Simulation summary

## ScNi5 [F-43m]
r2SCAN results
magnetic moment per atom: 0.38 Bohr magnetons per atom